Simulation summary

Formula & Space group & System & Theory & Remark & Result \\
\hline
HfO2 & Pca21 & Al on Hf's site next to Mg on Hf's site & r²SCAN & the host may rearrange around Al_Hf–Mg_Hf(-1) & metastable (1-/2-) defect level above the top of the valence band 0.99 eV \\
baddeleyite (ZrO2) & - & O-site C (C_O) & HSE & - & metastable (0/1-) defect level above the top of the valence band 3.06 eV; metastable (0/1-) defect level below the bottom of the conduction band 2.15 eV; metastable (1-/2-) defect level above the top of the valence band 2.76 eV; metastable (1-/2-) defect level below the bottom of the conduction band 2.45 eV \\
alpha-Al2O3 & R-3c, #167 & Al-site Ge adjacent to Al-site C (Ge_Al–C_Al) & HSE & C_Al–Ge_Al(-2) has rearranged away from the named sites; the host may rearrange around C_Al–Ge_Al(-2) & metastable (1-/2-) defect level above the top of the valence band 5.19 eV; metastable (1-/2-) defect level below the bottom of the conduction band 2.91 eV \\
InGaZnO4 & P2/m & N on O's site next to a vacancy of In, an ordered alloy & HSE & N_O–v_In(+4) may not be converged & metastable (4+/3+) defect level above the top of the valence band 2.09 eV; metastable (4+/3+) defect level below the bottom of the conduction band 0.89 eV \\
ordered Hf0.5Zr0.5O2 & Pc, #7 & Hf-site W adjacent to Hf-site Sr (W_Hf–Sr_Hf), ordered alloy phase & PBE0 & - & metastable (3-/4-) defect level above the top of the valence band 5.61 eV \\
alpha-quartz SiO2 & P3221 & Ge on Si's site next to Ge on Si's site & PBE0 & - & metastable (0/1-) defect level above the top of the valence band 7.42 eV \\